First-principles data

HSE12s run on Ba2TaVN6 (space group Amm2) (remark: doubtful: the cell and its end members may not have kept one structure) finished: enthalpy of mixing ΔH_mix from the Cmcm end members BaVN3 and BaTaN3 = 14.60 meV per atom